Simulation summary

Within r2SCAN, ilmenite-type zinc metagermanate in R-3 is found to have a bulk modulus of 195 GPa.